Calculations on a (100)-oriented surface of CoV7 (I4/mmm) (film 6.2 angstroms in thickness) with HSE12s (remark: doubtful: it includes the strain energy of another functional's geometry) yield a surface energy σ of 3.06 J/m².

With LDA+U, we obtain for VRb2F2Cl4 (C2/m) a total magnetic moment per atom of 0.11 μB per atom.